Q: What does r2SCAN+rVV10 give for K2Sn2O3 (I213)?
A: The min. optical phonon freq. is 81 1/cm, the highest optical phonon frequency for q → 0 including the nonanalytic term is 706 1/cm and the ν(K) for oscillation in unison with its own images is 139 1/cm.

Q: What does r2SCAN meta-GGA give for orthorhombic SrZnAsP (No. 44)?
A: The ΔE_f is -0.84 eV per atom.